Simulation summary

When a S atom occupying an O lattice site (S_O) in monoclinic hafnium oxide (P2₁/c, #14) (q = -1, 3-coordinate O site, point group C1) is calculated with RPBE at r²SCAN's lattice, the average S–Hf bond length over 2 bonds to the defect S is 2.384 angstrom.